GGA-PBE gives SnPb2S3 [P-3m1, #164] a calculated gap between filled and empty levels of 0.148 eV.
PBE+D3(BJ) predicts that bromine substituting for sulfur (site 5 of 7) in Mo4S7Se [P3m1, #156] (with 3.57% bromine) has a calculated gap between filled and empty levels of 0.000 eV.